* monoclinic Ga₂O₃, silicon on the oxygen site (Si_{O}), O site with CN = 3 (two neighbors are tetrahedral Ga), charge 0, Si off-center after relaxation, defect density 1E20/cm3, direction-averaged: r2SCAN + T-matrix and Boltzmann transport (remark: this method missed its lab check) lattice thermal conductivity κL at 300 K for a boundary mean free path of 20 nm 4.94 W/mK, lattice thermal conductivity κL at 300 K for a boundary mean free path of 100 nm 7.67 W/mK, lattice thermal conductivity κL at 300 K for a boundary mean free path of 1000 nm 11.7 W/mK
* HfZrO4 in Pc, S on O's site, polar orthorhombic phase, Hf and Zr in alternate (001) planes, charge +2, at a 3-fold site of O, C1 symmetry, atom: the defect's S, with 1 O, 2 Hf and 2 Zr as neighbours: RPBE at r2SCAN's lattice highest local vibrational mode (LVM) frequency with only this atom allowed to move 505 cm^-1
* HCl-treated MoO₃(010) (alpha phase, bare before treatment, 5.4 molecules adsorbed per nm²), removal of one surface atom as H2O(g), 1.29 nm² surface cell: RPBE//r2SCAN+rVV10 (remark: not checked against measurements; a rebuilt layer, which a real surface needn't reach; an upper bound; the slab may be too thin) ΔE_rem (minimum over sites found, any ligands supplied by the surface) 3.35 eV
* elementary step SiH₂I₂* → SiH₂I* + I* on RuSi(110) (CsCl structure, Ru/Si termination) precovered with 7.2 Cl nm⁻², surface cell area 0.97 nm²: harmonic transition-state theory on RPBE//rev-vdW-DF2 (remark: the surface itself rearranges; any barrier to entering the layer is left out; only an estimate, as no saddle converged) log10 of the reactive uptake coefficient at 300 °C, excluding site blocking by the layer -19.0